r²SCAN gives Hf2Nb7C6 (P1, no. 1) an a-axis lattice constant of 5.521 angstrom, a lattice parameter b of 5.524 angstrom, a cell length c of 7.784 angstrom, a ρ of 8.971 g/cm3 and a mean nearest-neighbour (NN) spacing of 2.192 angstrom.
MACE-MPA-0 (machine-learned potential) gives HfTaAl (P63/mmc) (on the lattice of HfZrAl) a bulk modulus B0 of 81 GPa.